Simulation summary

We ran HSE06 hybrid DFT on TiTa2Ir [P4_2/mmc] and found that its density of states N(E) averaged over approximately E_F ± 0.2 eV is 0.549 states/eV per atom.
We ran rVV10 on InBPAs [Pmm2] and found that its density of states N(E) averaged over approximately E_F ± 0.2 eV is 0.102 states/eV per atom.
We ran DFT (PBEsol) on Hf2CS MAX phase and found that its density of states N(E) averaged over approximately E_F ± 0.2 eV is 0.180 states/eV per atom.
We ran DFT-LDA on GaAlNAs [P-4m2] and found that its density of states N(E) averaged over approximately E_F ± 0.2 eV is 0.156 states/eV per atom.
When Sc3Te2Se [P-3m1] is calculated with sX-LDA, the density of states N(E) averaged over approximately E_F ± 0.2 eV is 0.599 states/eV per atom.
We ran DFT-LDA on ZrNbMoIr [F-43m] and found that its density of states N(E) averaged over approximately E_F ± 0.2 eV is 0.461 states/eV per atom and its average Fermi velocity is 3.664 10⁵ m/s.
We ran MS1 on NbCuB [P-62m] and found that its density of states N(E) averaged over approximately E_F ± 0.2 eV is 0.434 states/eV per atom.
When Mn2Ge [P6_3/mmc] ((0001) plane strained biaxially by +0.5%) is calculated with WC, the density of states N(E) averaged over approximately E_F ± 0.2 eV is 0.932 states/eV per atom, the spin polarization ratio near the Fermi energy is -28.92 % and the maximum local spin moment is 2.637 Bohr magnetons.
We ran DFT-LDA on PtSnTe3S [P3m1] and found that its density of states N(E) averaged over approximately E_F ± 0.2 eV is 0.514 states/eV per atom.
When V3PtN [Pm-3m] is calculated with revTPSS, the density of states N(E) averaged over approximately E_F ± 0.2 eV is 0.903 states/eV per atom.
When NbMoN [Pmn21] is calculated with DFT (PBEsol), the density of states N(E) averaged over approximately E_F ± 0.2 eV is 0.659 states/eV per atom, the G_Hill is 138.0 GPa, the polycrystalline Young's modulus (Hill) is 357.9 GPa, the polarization-averaged intraband plasma energy is 5.169 eV, the (ρλ)_avg over directions is 8.526 10⁻¹⁶ Ω m² and the isotropic Poisson ratio (VRH) is 0.297.
When ScRhCuAu [Pmmm] (on the lattice of ScRhPtAu) is calculated with r²SCAN+SOC, the density of states N(E) averaged over approximately E_F ± 0.2 eV is 0.188 states/eV per atom and the average Fermi velocity is 5.578 10⁵ m/s.
We ran DFT-LDA on Sn2Cd3SSe4 [R3m] (on the lattice of Sn2Ge3SSe4) and found that its density of states N(E) averaged over approximately E_F ± 0.2 eV is 0.100 states/eV per atom.
When TiV2Ga3 [Cmmm] (uniaxial [010] strain of +2.4%) is calculated with DFT (PBEsol), the density of states N(E) averaged over approximately E_F ± 0.2 eV is 0.534 states/eV per atom, the strain energy is 2.387 meV atom⁻¹ and the axial stress under uniaxial loading (tensile positive) is 2.449 GPa.
When Sn2In2STe4 [P-3m1] is calculated with rVV10, the density of states N(E) averaged over approximately E_F ± 0.2 eV is 0.219 states/eV per atom, the elastic stiffness coefficient c11 is 57.06 GPa, the elastic stiffness coefficient c12 is 35.37 GPa, the elastic stiffness coefficient c13 is 24.60 GPa, the elastic stiffness coefficient c33 is 41.41 GPa and the elastic stiffness coefficient c44 is 1.70 GPa.
When CaFe2Si2 [I4/mmm] (+2% uniaxial strain along [100]) is calculated with PBEsol+SOC, the density of states N(E) averaged over approximately E_F ± 0.2 eV is 0.877 states/eV per atom, the maximum local spin moment is 1.471 Bohr magnetons and the largest absolute orbital contribution to an atom's magnetic moment is 0.043 Bohr magnetons.
We ran r2SCAN meta-GGA on CoPdSi2 [Pmc2_1] and found that its density of states N(E) averaged over approximately E_F ± 0.2 eV is 0.263 states/eV per atom.
When Zr2Ta3Ir [R-3m] is calculated with rSCAN, the density of states N(E) averaged over approximately E_F ± 0.2 eV is 0.395 states/eV per atom.
We ran HSE06 hybrid DFT on In5PAs2Sb2 [C2/m] and found that its density of states N(E) averaged over approximately E_F ± 0.2 eV is 0.376 states/eV per atom.
We ran vdW-DF-cx on dhcp palladium and found that its density of states N(E) averaged over approximately E_F ± 0.2 eV is 2.159 states/eV per atom and its average Fermi velocity is 2.374 10⁵ m/s.
We ran SOGGA on Ni4AuCuSn2 [Amm2] and found that its density of states N(E) averaged over approximately E_F ± 0.2 eV is 0.591 states/eV per atom.
We ran DFT-LDA on Hf3Te2 [I4/mmm] (+1.5% biaxial strain in the (001) plane) and found that its density of states N(E) averaged over approximately E_F ± 0.2 eV is 0.555 states/eV per atom.
When SrAl4 [I4/mmm] is calculated with DFT (PBEsol) (remark: doubtful), the density of states N(E) averaged over approximately E_F ± 0.2 eV is 0.243 states/eV per atom.
When ordered Sr0.5Ca0.5 [R-3m] is calculated with SOGGA11, the density of states N(E) averaged over approximately E_F ± 0.2 eV is 1.399 states/eV per atom, the average Fermi velocity is 4.157 10⁵ m/s, the polarization-averaged intraband plasma energy is 4.117 eV, the unscreened plasma energy in the basal plane is 4.118 eV, the intraband plasma frequency ω_p (E ∥ c) is 4.115 eV and the (ρλ)_avg over directions is 14.61 10⁻¹⁶ Ω m².